First-principles data

PBE0-D3(BJ)//ωB97X-D3(BJ) predicts that the gas-phase dissociative ionization e⁻ + SiH3(nPr) → SiH2(nPr) + H⁺ + 2 e⁻ (remark: not checked against measurements) has a thermodynamic threshold energy at 0 K of 17.36 eV. ωB97M-V//ωB97X-D3(BJ) gives the gas-phase dissociative electron attachment e⁻ + GaH2(OtBu) → GaH(OtBu) + H⁻ (remark: not checked against measurements) a thermodynamic threshold energy at 0 K of 2.57 eV. PBE0-D3(BJ)//ωB97X-D3(BJ) gives the gas-phase ion-pair formation e⁻ + AsCl2(OtBu) → AsCl(OtBu)⁺ + Cl⁻ + e⁻ (remark: not checked against measurements) a thermodynamic threshold energy at 0 K of 7.23 eV. B2GP-PLYP-D3(BJ)//ωB97X-D3(BJ) gives dissociative ionization of gas-phase ClO3F by electron impact to give ClO3⁺ + F + 2e⁻ (remark: not checked against measurements) a thermodynamic threshold energy at 0 K of 13.52 eV. B2GP-PLYP-D3(BJ)//ωB97X-D3(BJ) predicts that the gas-phase dissociative electron attachment e⁻ + ZnH(NMe2) → Zn(NMe2) + H⁻ (remark: not checked against measurements) has a thermodynamic threshold energy at 0 K of 2.88 eV. PBE0-D3(BJ)//ωB97X-D3(BJ) gives the gas-phase dissociative electron attachment e⁻ + SiCl3(OH) → SiCl3⁻ + OH (remark: not checked against measurements) a thermodynamic threshold energy at 0 K of 2.48 eV. PBE0-D3(BJ)//ωB97X-D3(BJ) gives the gas-phase dissociative ionization e⁻ + C2F5CH=CH2 → CH2CHCF2 + CF3⁺ + 2 e⁻ (parent molecule: 3,3,4,4,4-pentafluoro-1-butene) a thermodynamic threshold energy at 0 K of 12.32 eV. r²SCAN-D4//ωB97X-D3(BJ) predicts that the gas-phase ion-pair dissociation e⁻ + SnOF2 → SnF2⁺ + O⁻ + e⁻ (remark: not checked against measurements) has a thermodynamic threshold energy at 0 K of 11.48 eV.